Formula & System & Functional & Remark & Common logarithm of the rate constant of the back reaction in s⁻¹ per site, at 300 °C and unit coverages \\
\hline
SiCH₃* → CH₃* + Si* on Mo(110) precovered with 12.5 C/nm² & 1.12 nm² cell & harmonic transition-state theory on rev-vdW-DF2 & this method missed its lab check on clean surfaces' barriers; the surface itself rearranges; the layer rearranges into a lower form than its reference; an adsorbed state may be short-lived; the layer has a lower arrangement that the search missed; the barrier may be too high, as the path starts above the reactants' lowest state; counts from the reactant's rearranged layer; the top may be too high, as its layer is in a higher form than the reactant's; may include a further rebuilding of the surface; the barrier may be too low, as DFT didn't follow the whole path & -5.9 \\
the reaction SiH2F* → SiH2* + F* on Si-terminated hexagonal MoSi2(10-11) & - & harmonic transition-state theory on optB88-vdW//rev-vdW-DF2 & the same calculation in rev-vdW-DF2 missed its lab check on barriers; the surface itself rearranges; further bonds break past the saddle & 10.0 \\
the reaction TiBr4* + SiH3* → TiBr3* + SiH3Br* on Si-terminated C49-TiSi2(021) (axes a < c < b) & - & harmonic transition-state theory on rev-vdW-DF2 & this method missed its lab check on barriers; the surface itself rearranges; the barrier may be too low, as DFT didn't follow the whole path; DFT didn't follow the whole path & 6.5 \\